Calculated properties

Calculations on IrScSrO₆ (P312, trigonal) with r²SCAN yield a resistivity times mean free path along worst axis of 107 ×10⁻¹⁶ Ω m² and a spin polarisation of current of 100 %. With r²SCAN+rVV10, we obtain for C10H8N2S2 (C2221) a formation energy of 0.05 eV per atom. Calculations on Sn₄Zn₂Ca₃ (C2/m, monoclinic) with r²SCAN yield a mean Bader charge (Ca) of 1.37 e, a mean Bader charge (Zn) of -0.15 e and a mean Bader charge (Sn) of -0.95 e. With r²SCAN, we obtain for Ta4AlGeC2 (P-6m2) a states at the Fermi level per eV per atom of its element (Ta 5d) of 0.47, a states at the Fermi level per eV per atom of its element (Al 3p) of 0.10, a states at the Fermi level per eV per atom of its element (Ge 4s) of 0.034, a states at the Fermi level per eV per atom of its element (Ge 4p) of 0.32 and a states at the Fermi level per eV per atom of its element (C 2p) of 0.079. Calculations on RhNiLaP₂ (P4/nmm, tetragonal) with r²SCAN yield a wavelength (dip in reflectance) of 720 nm and a reflectance (dip in reflectance) of 47 %. Calculations on Cu₂YbLa₃O₈ (P4mm, tetragonal) with r²SCAN+U yield a mean Bader charge (La) of 2.10 e, a mean Bader charge (Yb) of 2.14 e, a mean Bader charge (Cu) of 1.05 e and a mean Bader charge (O) of -1.32 e. Calculations on Cr3B7O13I (F-43c) with r²SCAN+U yield a gap slope with pressure of 11.5 meV/GPa, a theoretical gap slope with log volume of -1.91 eV, a theoretical least direct gap slope with log volume of -2.07 eV, a log moment slope with log volume of 0.13 and a hydrostatic bulk modulus of 167 GPa. With r²SCAN, we obtain for Mo6Co7 (R-3m) a mean Bader basin volume (Mo) of 14.6 Å³ and a mean Bader basin volume (Co) of 11.3 Å³.